{"formula": "rhombohedral Al₇Tl", "sg": "R3̄m", "xc": "PET-MAD-S 1.6 (machine-learned potential)", "C11 [GPa]": 107.6, "C12 [GPa]": 59.17, "C13 [GPa]": 44.93, "C33 [GPa]": 107.3, "C44 [GPa]": -17.09}
{"formula": "InAuO", "sg": "P4/mmm", "xc": "MACE-MPA-0 (machine-learned potential)", "C11 [GPa]": 130.3, "C12 [GPa]": 114.6, "C13 [GPa]": 84.08, "C33 [GPa]": 132.2, "C44 [GPa]": 1.03}
{"formula": "MgHfO3", "sg": "P4mm", "xc": "PBE+D3(BJ)", "remark": "doubtful: the cell is unstable against strain in DFT", "C11 [GPa]": 214.0, "C12 [GPa]": 28.91, "C13 [GPa]": 90.92, "C33 [GPa]": 99.37, "C44 [GPa]": -114.7}
{"formula": "cubic GaBaLi₃Te₄", "sg": "P4̄3m", "xc": "PET-OMAD-S (machine-learned potential)", "C11 [GPa]": 41.32, "C12 [GPa]": 20.45, "C44 [GPa]": -2.45}